Calculated properties

With PBEsol, we obtain for Ni2AgCuIn8 (P422) a D(E) averaged from about 0.4 eV below to about 0.4 eV above EF of 0.441 states/eV per atom. Calculations on a Pd substitutional on Au (Pd_Au) in Ba₂AuCu (Pmc2₁) (1/8 substitution) with optPBE-vdW yield a D(E) averaged from about 0.4 eV below to about 0.4 eV above EF of 0.670 states/eV per atom. With rVV10, we obtain for HfMn₂Al₄ (I4/mmm) a D(E) averaged from about 0.4 eV below to about 0.4 eV above EF of 0.698 states/eV per atom, a spin polarization near EF of 10.05 %, a maximum spin magnetic moment on a single atom of 2.169 μB, a spin-orbit-induced magnetic anisotropy energy (positive for an easy axis) of 0.036 meV per atom, a uniaxial magnetocrystalline anisotropy constant Ku (positive for easy axis) of 0.380 MJ/m³ and an element-resolved orbital moment for the most magnetic element of 0.062 μB. With HSE06, we obtain for a N substitutional on O (N_O) in infinite-layer barium cuprate (1/16 substitution) (remark: doubtful) a D(E) averaged from about 0.4 eV below to about 0.4 eV above EF of 0.214 states/eV per atom. With PBEsol, we obtain for the neutral In self-interstitial (Inᵢ) in ordered Ag₃In₀.₅Al₀.₅ (R3̄) (32-atom supercell) a D(E) averaged from about 0.4 eV below to about 0.4 eV above EF of 0.267 states/eV per atom. Calculations on a Sb substitutional on Al (Sb_Al) in B2 nickel monoaluminide (1/16 substitution) with LDA yield a D(E) averaged from about 0.4 eV below to about 0.4 eV above EF of 0.391 states/eV per atom. With r²SCAN, we obtain for RuRh₃Co₅ (Fmm2) a D(E) averaged from about 0.4 eV below to about 0.4 eV above EF of 1.044 states/eV per atom, a spin polarization near EF of -30.89 %, a maximum spin magnetic moment on a single atom of 2.057 μB and an enthalpy of mixing ΔH_mix from the I4/mmm end members Rh₄Co₅ and Ru₄Co₅ of 13.03 meV per atom. With r²SCAN+SOC, we obtain for a neutral P vacancy (4-fold site) in Ba3Cu4P4 (P-3m1) (33-atom cell) a D(E) averaged from about 0.4 eV below to about 0.4 eV above EF of 0.283 states/eV per atom. With PBEsol, we obtain for a neutral Si monovacancy (V_Si) in Ni₃ZnSi₂ (P6/mmm) (36-atom supercell) a D(E) averaged from about 0.4 eV below to about 0.4 eV above EF of 0.448 states/eV per atom. Calculations on NbCoAl₅ (P4/mmm) with LDA yield a D(E) averaged from about 0.4 eV below to about 0.4 eV above EF of 0.507 states/eV per atom. With r²SCAN, we obtain for TiNbAl₆ (P4/mmm) a D(E) averaged from about 0.4 eV below to about 0.4 eV above EF of 0.529 states/eV per atom and an enthalpy of mixing ΔH_mix from the Pm3̄m end members TiAl₃ and NbAl₃ of 0.724 meV per atom. Calculations on MgCu₂O₄ (Imma) with r²SCAN+D3(BJ)-ATM (remark: doubtful) yield a D(E) averaged from about 0.4 eV below to about 0.4 eV above EF of 0.462 states/eV per atom and a maximum spin magnetic moment on a single atom of 0.677 μB.